Cl3Cu3Hg2S2 (C2/m) (gap: HSE06, wavelength: 589, thickness: 500) was studied in r2SCAN+rVV10 with independent particles and HSE06's gap, where its IPA optical dielectric constant equals 5.75.
AsLu2Se2Tl (P-3m1) (gap: HSE06, wavelength: 589, thickness: 500) was studied in r2SCAN with independent particles and HSE06's gap, where its IPA optical dielectric constant equals 9.07.
Ca2CuP3Zn2 (P63/mmc) (gap: HSE06, wavelength: 589, thickness: 500) was studied in r2SCAN with independent particles and HSE06's gap, where its IPA optical dielectric constant equals 9.56.